r2SCAN+U gives the calcium vanadium oxide CaV3O8 (C2/m) a formation enthalpy of -2.62 eV/atom.